First-principles data

Within PBEsol, tetragonal intermetallic RhCoAl$_{2}$ in P4/mmm, tetragonal (P4/mmm chemical order, 67% hetero-pairs) is found to have a net moment of 0.02 μB per atom.

ScNbMnFe in P42/mmc (+3% biaxial strain in the (001) plane) was studied in LDA (VWN), where its net moment equals 0.07 μB per atom.

monoclinic intermetallic Co$_{2}$PtPd$_{8}$ in C2/m, monoclinic was studied in PBEsol, where its net moment equals 0.61 μB per atom.

tetragonal intermetallic EuMgAl$_{3}$ in I-4m2, tetragonal was studied in PBEsol, where its net moment equals 1.39 μB per atom.

Within PBEsol, orthorhombic manganese tantalum boride MnTa$_{3}$B$_{4}$ in Pmm2, orthorhombic is found to have a net moment of 0.23 μB per atom.

tetragonal barium cerium cobalt oxide BaCeCo$_{2}$O$_{6}$ in P4/mmm, tetragonal (external pressure of 2 GPa) was studied in PBEsol (remark: doubtful), where its net moment equals 0.22 μB per atom.

Within HISS, MoAgCl6 in R-3 (+2% uniaxial strain along [1-100]) is found to have a net moment of 0.12 μB per atom.

tetragonal O in P4$_{2}$/mnm, tetragonal was studied in rVV10, where its net moment equals 1.00 μB per atom.

trigonal sodium barium vanadium fluoride NaBaVF$_{6}$ in P312, trigonal (-0.5% biaxial strain parallel to (0001)) was studied in sX-LDA, where its net moment equals 0.22 μB per atom.

Within HSE06, Cr2TaNbC4 in Imma (Imma order with 46% unlike pairs) is found to have a net moment of 0.63 μB per atom.

Within r2SCAN, Ca4RuO6 in R-3c (-2.4% uniaxial strain along [0001]) is found to have a net moment of 0.18 μB per atom.

Within HSE06, trigonal copper iron aluminum oxide Cu$_{2}$FeAlO$_{4}$ in P-3m1, trigonal (+1% biaxial strain parallel to (10-10)) is found to have a net moment of 0.12 μB per atom.

tetragonal intermetallic Ni$_{8}$Al in I4/mmm, tetragonal (at the lattice parameters of Cr$_{8}$Al) was studied in r2SCAN, where its net moment equals 0.37 μB per atom.

tetragonal intermetallic Co$_{9}$ZnGa$_{2}$ in P4/mmm, tetragonal (-4.5% biaxial strain parallel to (001)) was studied in TM, where its net moment equals 1.06 μB per atom.

Within PBEsol, orthorhombic PVO$_{4}$ in Cmcm, orthorhombic is found to have a net moment of 0.33 μB per atom.

PuIn in P4/mmm was studied in PBEsol, where its net moment equals 2.82 μB per atom.